Calculated properties

ErMoO4 in I41/amd by r2SCAN+SOC (remark: doubtful) => net magnetic moment 0.32 μB/atom
monoclinic Cr₅CsSe₈ in C2/m, #12, at 2 gigapascals by TASK => net magnetic moment 1.07 μB/atom
monoclinic ScYC₃N₆ in Cm, #8 by HSE06+BSE => binding energy of the lowest direct exciton 0.778 eV, energy of the lowest bright exciton 2.679 eV, reflectance at 589 nm 16.94 %, refractive index at 589 nm 2.399
orthorhombic ZrAl₂O₅ in Cmcm, #63 by DFT (r2SCAN) => bulk modulus 171 GPa
tetragonal Cu₃Pt₂ in I4/mmm, #139 by DFT (r2SCAN) => volume 13.1 Å³/atom
orthorhombic Al₂Ga₃InN₆ in C222, #21 by DFT (PBEsol) => formation energy -0.74 eV/atom
TaWGe in P-62m by DFT (PBEsol) => formation energy -0.19 eV/atom
CS2 in P63/mmc by LAK (remark: doubtful: it includes the strain energy of another functional's geometry) => energy relative to the Cmce structure 1880 meV/atom
tetragonal AlNaSiS₄ in I-4, #82 by PET-OMAD-S (machine-learned potential) => lowest optical phonon at the zone centre (negative if imaginary) 74.75 cm⁻¹
Ti2TaMoRh2 in P4mm by HSE12s => calculated band gap 0.00 eV
monoclinic Al₆NP₃As₂ in Pm, #6 by MS0 (remark: doubtful: it includes the strain energy of another functional's geometry) => formation energy -0.71 eV/atom
Pt5LiAg2 in I4/mmm, +3% biaxial strain in the (001) plane by DFT (r2SCAN) => lattice constant a 4.028 Å, lattice constant c 15.35 Å, density 15.97 g/cm³, mean distance to the nearest neighbour 2.729 Å, shortest distance from Ag to its first shell of neighbours 2.849 Å, longest distance from Ag to its first shell of neighbours 2.886 Å